First-principles data

We ran ωB97M-V//ωB97X-D3(BJ) on gaseous Co(NH2)(iPr-amd)⁺ (quintet, cation of: amido(N,N'-diisopropylacetamidinato)cobalt) (remark: the singlet is spin-contaminated, so the true gap may differ much; a ground state's spin is unsure) and found that its electronic energy of the singlet relative to the quintet is 0.44 eV.
When gaseous VCpF⁻ (quintet, anion of: (cyclopentadienyl)fluorovanadium) is calculated with PBE0-D3(BJ)//ωB97X-D3(BJ) (remark: the singlet is spin-contaminated, so the true gap may differ much; a ground state's spin is unsure; the ion is at best metastable), the electronic energy of the singlet relative to the quintet is 0.61 eV.